First-principles data

formula	symmetry	case	method	result	experimental value
oxygen difluoride (2 1 1) surface	Aea2	another cut	r2SCAN+rVV10	surface energy σ 0.09 J m-2	-
ordered Cs0.5Rb0.5Sn0.5Si0.5Te2	P2_1/c	temperature: 300	r2SCAN+rVV10	lattice thermal conductivity κL in the c direction at 300 K from the phonon BTE with the r2SCAN functional 0.19 W/(m·K)	-
sodium zirconate	C2/m	no spin	r2SCAN+U	volume per atom 12.4 Å3/atom	-
lead titanate	P4_122	-	HSE	high-frequency dielectric constant ε∞ 6.16; min. optical phonon freq. (Γ point) -40 cm-1; highest zone-centre vibrational frequency including the LO shift 732 cm-1	PbTiO3 (P4mm): electronic permittivity 7 (300 K)
TaNbSiTe4	P21/c	temperature: 300, mass of: Ta, mass: 92.9	Boltzmann equation in r2SCAN+rVV10, with Ta's mass set to 92.9	average lattice thermal conductivity at 300 K (BTE, r2SCAN) with the atomic mass of one element changed 12.59 W/(m·K); r2SCAN Boltzmann-transport lattice thermal conductivity κl along the best-conducting direction at 300 K after mass substitution on one element 18.47 W/(m·K); lowest directional κL at 300 K (r2SCAN, phonon BTE, mass of one element altered) 1.52 W/(m·K); κ_lat anisotropy ratio (max/min) at 300 K from the r2SCAN phonon BTE with mass substitution on a single element 12.12; orientationally averaged lattice thermal conductivity κl at 300 K with monoisotopic elements and mass substitution on one species (Peierls–Boltzmann equation, r2SCAN) 12.89 W/(m·K); mean relative phonon linewidth at 300 K (BTE, r2SCAN, one element's mass changed) 0.80 %	-
Nb6 Pb1 Te1	P4/nmm	-	r2SCAN+rVV10	heat of formation -0.09 eV per atom	-
Mg3 N1	R-3c	-	GGA-PBEsol	heat of formation -0.24 eV per atom	-
C12 Mo4 Re3 W5	P-6	-	r²SCAN	volume per atom 10.2 Å3/atom	-
Al2 Be1 Mg1 N4 Sr1	P2/m	-	G0W0 with spin-orbit coupling	computed band gap 4.51 eV	-
Ca5 Cl12 Mn1	C2/m	-	r2SCAN+U+rVV10	heat of formation -2.52 eV per atom	-
Na3TlF6	P31c	-	r2SCAN+rVV10	heat of formation -2.62 eV per atom	-
Au1 Ba2 O3	C2/m	-	r2SCAN+rVV10	density ρ 7.80 g/cm^3; decomposition energy ΔEd (compound minus competing phases) 26 meV per atom; cohesive energy 4.90 eV per atom	-
TaB	Cmcm	-	r²SCAN	density ρ 14.18 g/cm^3; decomposition energy ΔEd (compound minus competing phases) -69 meV per atom; cohesive energy 7.96 eV per atom; Fermi-level density of states 0.20 per eV per atom	density 14.2 g/cm³ (orthorhombic, 298 K)
Al2 Ca2 Ge1 O7	P-42_1m	-	r²SCAN	B0 105 GPa	-
Nd1 Th1	R-3m	-	anisotropic Eliashberg theory in r2SCAN	r2SCAN superconducting critical temperature from the anisotropic Eliashberg equations 5.5 K	-
As3 Bi8 Pb1 Sb4 (02-21) surface	R3m	-	r2SCAN+rVV10	surface energy σ 0.46 J m-2	-